Computed values

Formula  Functional  Remark  Result
hexagonal YSi$_{2}$(11$\bar{2}$0) grown on face-centered cubic Pt(110)  r2SCAN+rVV10  -  work of separation 4.48 J/m²; shortest distance across 2.29 Å; contact potential -1.62 eV
Ag(111) on BaWO4(101) (scheelite structure)  r2SCAN+rVV10  -  spacing 2.64 Å
AlSb(110)/Er$_{3}$Si$_{5}$ interface  r2SCAN with HSE06 band edges  this method failed a lab check: a barrier's change between two contacts on one III–V crystal; this method failed a lab check: a barrier's change between two nitrides or other such compounds on Si or Ge; 4f levels left out  electron barrier 0.882 eV; hole barrier 0.689 eV
I41/amd ScVO4(101) on Pa-3 MgSe2(110)  r2SCAN+rVV10 with HSE06 band edges  -  valence offset (film less substrate) -2.80 eV; conduction offset (film less substrate) -1.33 eV
orthorhombic GeAsSe(001)/t-HfO$_{2}$(100) heterojunction, fit 2  r2SCAN+rVV10 with HSE06 band edges  -  valence offset (film less substrate) 0.879 eV; conduction offset (film less substrate) -3.15 eV
orthorhombic Ni$_{3}$B(011) grown on monoclinic AlNbO$_{4}$(110)  r2SCAN+rVV10  this method failed a lab check: work of separation  work of separation 1.53 J/m²
3C-Ag(111)/B3 AlSb(110) interface  r2SCAN+rVV10 with HSE06 band edges  this method failed a lab check: a barrier's change between two metals on one substrate  electron barrier 1.03 eV; hole barrier 0.527 eV
hexagonal PdTe(10$\bar{1}$0) grown on tetragonal AlGaAs$_{2}$(100) [zincblende (110)], fit 3  r2SCAN+rVV10  -  shortest distance across 2.47 Å; interface dipole 0.0738 eV
CuZn(110) coating on HfO$_{2}$(100) (polar orthorhombic hafnia type)  r2SCAN+rVV10 with HSE06 band edges  -  electron barrier 1.73 eV
Pm-3m Ti3AlC(100) on Fm-3m Ac(100)  r2SCAN+rVV10  -  work of separation 2.12 J/m²; shortest distance across 2.62 Å; contact potential 1.78 eV
cubic SrZrO$_{3}$(100)/tetragonal Ba$_{2}$SnO$_{4}$(001) heterojunction  r2SCAN+rVV10 with HSE06 band edges  -  valence offset (film less substrate) 0.250 eV; conduction offset (film less substrate) 0.677 eV
cubic TiN(100)/monoclinic YTaO$_{4}$(010) interface  r2SCAN+rVV10 with HSE06 band edges  this method failed a lab check: a barrier's change between two metals on one substrate  electron barrier 0.387 eV; hole barrier 5.25 eV